* Y2Fe3Si in P63/mmc, #194: r2SCAN meta-GGA theoretical band gap 0.00 eV
* BaLaZn2Si2 in P-3m1, #164, (11-20) surface plane, 4.2 Å thick layer: r2SCAN meta-GGA density of states within about 0.2 eV of the Fermi level 0.798 states/eV per atom
* Gd3InO6 in R-3, #148: HISS theoretical widest gap near the Fermi level 5.746 eV, theoretical gap between filled and empty levels 5.746 eV, largest spin moment on one atom 6.922 μB
* MoCuAl2 in Cmmm, #65, neutral antisite Al on the Mo sublattice, 32-atom supercell, elemental reference states: HSE06 hybrid DFT (remark: doubtful: it includes the strain energy of another functional's geometry) defect formation energy 0.31 eV
* Zr3Zn4In2 in C2/m, #12, (010) surface plane, 8.8 Å thick layer: vdW-DF-C09 density of states within about 0.2 eV of the Fermi level 0.791 states/eV per atom
* Ir3Pt2Pd in P-1, #2: DFT (PBEsol) volume 14.4 Å³ per atom
* Ti4Pd4Au3 in I4/mmm, #139, (101) surface plane, 9.9 Å thick layer: DFT (PBEsol) density of states within about 0.2 eV of the Fermi level 1.102 states/eV per atom
* U4Re7Si6 in Im-3m, #229, neutral Si-site vacancy, 34-atom supercell, elemental reference states: BEEF-vdW (remark: doubtful: it includes the strain energy of another functional's geometry) defect formation energy 3.78 eV